formula; system; method; remark; result
N2 adsorbate on the (101) surface of α-cristobalite SiO2 with a single silanol coverage of 4.9 per nm²; molecular adsorption, coverage 0.61 nm⁻²; r²SCAN+rVV10; -; "adsorption-induced deformation energy of the surface 0.02 eV; molecular deformation energy on adsorption 0.00 eV; interaction energy (E_int) of the distorted fragments, adsorbate and surface -0.19 eV; ΔE_c,nl on adsorption (nonlocal dispersion term) -0.09 eV; zero-point vibrational energy difference upon adsorption 0.02 eV; highest harmonic ν̃ of the adsorbate 2428 cm⁻¹"
diffusion of the interstitial H in bulk diamond-cubic Si; charge 0; HSE06 hybrid DFT; not checked against measurements; migration barrier E_m 0.40 eV
SiH4 adsorbed on Mo(110) precovered with 4.5 N(CH3)2 per nm²; 1.12 nm² cell; rev-vdW-DF2; "the layer rearranges into a higher form than its reference, and a lower one may exist; an adsorbed state may be short-lived; it may split as it lands"; "nearest surface Mo distance from adsorbate Si 2.47 angstrom; nearest surface Mo distance from adsorbate H 1.82 angstrom; maximum Si-H bond length within the adsorbate 1.76 angstrom"
unsupported 8-cation-layer (011) slab cleaved from ferroelectric o-ZrO2 (Pca21); polar axis ∥ c, double-sided HF adsorption at 1 per 38 Å² per face; r²SCAN+rVV10; "the same calculation in HSE06 missed its lab check; it may have no barrier to the lower form; sensitive to the arrangement of H; only metastable; the k-mesh can miss a band edge"; "bulk-based ionization potential (IP) of the positive polar face 7.03 eV; ionisation potential from the bulk valence band maximum at the negatively polarised face 8.83 eV"
monoclinic-phase (001) HfO2 on top of a-SiO2; "Si atom (bonded to 4 O at 1.60 to 1.61 Å; 5.8 Å into the amorphous SiO2 from the interface) in a stack"; HSE06 hybrid DFT; one small model of the interface; ground-state intrinsic atomic orbital (IAO) charge on the silicon atom 1.85 e
sapphire (aluminium oxide); Cl_O center, +1 charge state, 1 × 10²⁰ defects per cm³, excluding scattering by free carriers, isotropic average; r²SCAN + T-matrix and Boltzmann transport; "this method missed its lab check on dopants that give free carriers; the defect's scattering is probably a little low"; "lattice contribution to the thermal conductivity at 200 K 60.5 W/(m K); lattice contribution to the thermal conductivity at 400 K 24.2 W/(m K); lattice contribution to the thermal conductivity at 600 K 16.0 W/(m K)"
L12 ScIn3; r2SCAN-optimized geometry; r²SCAN+SOC + Boltzmann transport with a constant mean free path; the same calculation in r2SCAN missed its lab check; "n_H(295 K) from the magnitude of the mean Hall coefficient 4.03 ×10²² cm⁻³; ratio of Hall mobility to mean free path (in nm) at 295 K 1.38 cm2/V·s"
MnP-type palladium monogermanide; r2SCAN-optimized geometry with lattice parameters b < a < c; r²SCAN+SOC; -; "product of bulk resistivity and electron mean free path for current along a, with constant mean free path 13.2 ×10⁻¹⁶ Ω m²; ρ₀λ product along b (constant mean free path approximation) 14.8 ×10⁻¹⁶ Ω m²; c-axis ρ₀λ figure of merit in the constant-mean-free-path approximation 19.3 ×10⁻¹⁶ Ω m²; resistivity × mean free path (constant MFP, based on direction-averaged conductivity) 15.3 ×10⁻¹⁶ Ω m²"
bare h-La2O3(0001); "O atom (in CH3O; bonded to C, and to 3 La of the surface; accepting an H bond from O) of reacted MeOH (split into CH3O (on La) and H (on La and O)), coverage = 0.83/nm2"; HSE06 ΔSCF on r²SCAN+rVV10 geometries; "not checked against measurements; other products may be lower; a little less sure, as it converged slowly"; O 1s BE shift from O bonded to H and C in methanol vapor -4.11 eV
surface reaction CCHCHC(C)C_ads → CCHCHCC_ads + C_ads over Ru(10-15); -; r²SCAN+rVV10//rev-vdW-DF2; the same calculation in rev-vdW-DF2 missed its lab check; activation energy from the adsorbed reactant 1.12 eV
vacuum-separated Hf0.5Zr0.5O2 (-101) slab containing 8 cation layers and constructed from the monoclinic structure (space group P21/c); Hf and Zr ordered on alternate planes, bare slab biaxially strained by -1.5%; r²SCAN+rVV10; this method missed its lab check; "cation interlayer relaxation Δd_1,2 vs. bulk (counted from the surface inward, top and bottom averaged) -5.9 %; cation interlayer relaxation Δd_2,3 vs. bulk (counted from the surface inward, top and bottom averaged) 1.3 %; cation interlayer relaxation Δd_3,4 vs. bulk (counted from the surface inward, top and bottom averaged) 1.4 %; cation interlayer relaxation Δd_4,5 vs. bulk (counted from the surface inward, top and bottom averaged) -0.4 %"
the gas-phase dissociative ionization e⁻ + TaF4(OiPr) → TaF3(OiPr) + F⁺ + 2 e⁻; -; B2GP-PLYP-D3(BJ)//ωB97X-D3(BJ); not checked against measurements; 0 K thermochemical limit for the reaction 23.48 eV